First-principles data

Formula & Symmetry & Case & Theory & Mean outward relaxation of the nearest neighbours around the defect [Å] & Maximum host-atom displacement [Å] \\
\hline
orthorhombic AlBAs₂ & I2₁2₁2₁, no. 24 & neutral As vacancy (VAs) (site 3 of 3), 32 atoms/cell & r²SCAN & 0.447 & 0.549 \\
trigonal ordered W₀.₂₅Mo₀.₇₅Se₀.₅Te₁.₅ & P3m1, no. 156 & neutral Te vacancy (VTe) (site 3 of 6), 36 atoms/cell & rev-vdW-DF2 & 0.112 & 0.188 \\